First-principles data

When a P atom (bonded to 4 Mo of the surface) of reacted PH3 (split into P (on Mo) and 3 × H (on Mo)) on Mo(110) (clean surface) (adsorbed at an areal density of 0.89/nm²) is calculated with PBEsol ΔSCF on r2SCAN+rVV10 geometries (remark: its lab check passed, but had no case like this; other products may be lower), the P 2p3/2 core-electron binding energy (CEBE) from E_F on a scale anchored to one measured line is 128.23 eV.
When a P atom (in PH2; bonded to 2 H, and to Si of the surface) of reacted PH3 (split into PH2 (on Si) and H (on N)) on bare (0001) face of beta-Si3N4 (adsorbed at an areal density of 0.67/nm²) is calculated with HSE06 ΔSCF on r2SCAN+rVV10 geometries (remark: its lab check passed, but had no case like this; the surface is metastable, as it has a lower form; other products may be lower), the binding energy E_b of the phosphorus 2p3/2 level with respect to the vacuum level of the surface without adsorbates (calibrated to one measured line) is 134.95 eV.
We ran r2SCAN ΔSCF on r2SCAN+rVV10 geometries on a P atom (bonded to 3 Cl, and to Si of the surface) of intact adsorbed PCl3 on bare Si(100), with buckled dimers (p(2×2)) (coverage 0.85 per nm²) (remark: its lab check passed, but had no case like this; at best metastable, as a reacted form is lower; less sure, as electrons probably drifted into a level that the hole pulls down) and found that its binding energy E_b of the phosphorus 2p3/2 level with respect to the vacuum level of the surface without adsorbates (calibrated to one measured line) is 138.13 eV.
When a P atom (bonded to 3 O) of gaseous triethoxyphosphine (P(OEt)3) (free molecule) is calculated with RPBE ΔSCF on r2SCAN+rVV10 geometries, the P 2p3/2 core-electron binding energy (CEBE) relative to vacuum after calibration to a single measured line is 137.73 eV and the XPS chemical shift of P 2p3/2 vs. P bonded to 3 H in PH3(g) is 0.69 eV.